Computed values

Q: What does r²SCAN give for cubic Ga5CuSe8 (F-43m, no. 216) (on the lattice of CuAl5Se8)?
A: The ⟨d_NN⟩ is 2.433 Å and the mean radius of the first coordination shell around the gallium site is 2.552 Å.

Task: estimate the PBE+D3(BJ) result for trigonal MoSSe (P3m1, no. 156) (+1% biaxial strain in the (0001) plane, other dimensions held).
Answer: ⟨d_NN⟩ 2.461 Å, shortest bond length from Se to its first coordination sphere 2.520 Å and longest Se bond length in the first coordination shell 2.530 Å

Q: What does GGA-PBEsol give for Al (Fm-3m) (remark: doubtful)?
A: The ⟨d_NN⟩ is 2.839 Å and the mean distance between the aluminum site and the 12 closest atoms is 2.839 Å.

Task: estimate the GGA-PBEsol result for orthorhombic Ti2NbHfSi4 (Pmmm, no. 47) (+1.6% biaxial strain in the (100) plane, other dimensions held).
Answer: ⟨d_NN⟩ 2.632 Å, shortest bond length from Hf to its first coordination sphere 2.701 Å and longest Hf bond length in the first coordination shell 2.959 Å

Task: estimate the GGA-PBEsol result for RuPtPdNi (Pmmm) (on the lattice of FePtPdNi).
Answer: ⟨d_NN⟩ 2.619 Å and mean distance between the ruthenium site and the 12 closest atoms 2.644 Å

Q: What does GGA-PBEsol give for InGaAlSb3 (Imm2) (+1% uniaxial strain along [001], other dimensions held)?
A: The ⟨d_NN⟩ is 2.698 Å, the shortest bond length from Ga to its first coordination sphere is 2.673 Å and the longest Ga bond length in the first coordination shell is 2.682 Å.

Task: estimate the GGA-PBEsol result for tetragonal MoW3O12 (P4/mmm, no. 123) (-3% uniaxial strain along [100], other dimensions held).
Answer: ⟨d_NN⟩ 1.871 Å, shortest bond length from Mo to its first coordination sphere 1.835 Å and longest Mo bond length in the first coordination shell 1.902 Å

Task: estimate the DFT-LDA result for orthorhombic Sn2CaSrO6 (Imm2, no. 44) (on the lattice of SrCaRu2O6).
Answer: ⟨d_NN⟩ 2.029 Å and mean distance between the tin site and the 6 closest atoms 1.978 Å

Q: What does GGA-PBE give for MgNiO2 (C2/m) (+1.5% biaxial strain in the (001) plane, other dimensions held) (remark: doubtful)?
A: The ⟨d_NN⟩ is 2.101 Å, the shortest bond length from Mg to its first coordination sphere is 2.089 Å and the longest Mg bond length in the first coordination shell is 2.147 Å.

Task: estimate the rVV10 result for trigonal AlBNP (P3m1, no. 156) (on the lattice of AlBNAs).
Answer: ⟨d_NN⟩ 1.923 Å and mean distance between the phosphorus site and the 3 closest atoms 2.142 Å

Q: What does GGA-PBEsol give for a sheet of Bi2Te2Se (+1.6% biaxial strain in its plane)?
A: The ⟨d_NN⟩ is 3.051 Å, the vertical distance between the top and bottom atoms is 7.081 Å, the shortest bond length from Te to its first coordination sphere is 3.042 Å and the longest Te bond length in the first coordination shell is 3.042 Å.

Q: What does GGA-PBEsol give for a sheet of TaSnS4 (+2% biaxial strain in its plane)?
A: The ⟨d_NN⟩ is 2.486 Å, the vertical distance between the top and bottom atoms is 2.809 Å, the shortest bond length from Ta to its first coordination sphere is 2.446 Å and the longest Ta bond length in the first coordination shell is 2.485 Å.